## TiIn3O6 (R3, rhombohedral)
MACE-MPA-0 (machine-learned potential) results
volume: 12.6 Å³ per atom

## HfZr3Ni7Ge6 (R-3m, rhombohedral)
PBE results
density: 8.612 g/cm³
mean distance to the nearest neighbour: 2.548 Å
lattice constant a: 11.19 Å
lattice constant c: 6.926 Å
mean distance from Hf to its 12 nearest neighbours: 2.817 Å
mean distance from Zr to its 12 nearest neighbours: 2.837 Å

## Ti2PtPdSi2 (Pmn21, orthorhombic), (100) facet, 7.6 Å film
r2SCAN results
mean distance to the nearest neighbour: 2.453 Å
distance between the film's outermost nuclei: 6.020 Å
shortest distance between two atoms: 2.338 Å

## RuCuAl4 (R-3m, rhombohedral), (11-20) facet, 6.1 Å film
PBEsol results
density of states within about 0.2 eV of the Fermi level: 0.634 states/eV per atom

## Fe2Co2PtNi (P4mm, tetragonal)
vdW-DF-C09 results
density of states within about 0.4 eV of the Fermi level: 0.915 states/eV per atom
spin polarisation near the Fermi level: -52.37 %
largest spin moment on one atom: 2.825 μB

## CsRbMnHgF6 (F-43m, cubic)
PBEsol results
magnetic moment: 0.30 μB per atom

## In2Ga2As3Sb (R3m, rhombohedral)
PBE results
remark: doubtful
density of states within about 0.4 eV of the Fermi level: 0.046 states/eV per atom

## rock-salt ScSb
PBE results
density of states within about 0.2 eV of the Fermi level: 0.183 states/eV per atom
mean Fermi velocity: 6.590 10⁵ m/s

## Si3GeSn2 (P3m1, trigonal), (11-20) facet, 6.1 Å film, hydrogen-capped
PBEsol results
theoretical band gap: 1.32 eV

## V2MoO8, Hf incorporated on the vanadium sublattice (site 2 of 2) in a sheet, 1 in 6
r2SCAN results
remark: doubtful
ionization energy: 8.82 eV

## rock-salt LuN, (001) facet, 14.3 Å film
PBE results
ionization energy: 3.34 eV

## vysotskite (PdS) (P42/m, tetragonal), P incorporated on the S sublattice, 1 in 16
PBE results
substitution energy: 0.71 eV

## ordered Na0.5K0.5Cl (P4/mmm, tetragonal)
MACE-MPA-0 (machine-learned potential) results
bulk modulus: 17 GPa

## MnFeNi2 (I-4m2), (100) surface, 5.3 Å film
PBE results
work function: 4.45 eV

## Sn3GeSi2N8 (Pm, monoclinic)
AM05 results
remark: doubtful: it includes the strain energy of another functional's geometry
formation energy: -0.15 eV per atom

## PtPdNi2Si2 (P3m1, trigonal), (11-20) facet, 7.7 Å film
LDA results
work function: 5.14 eV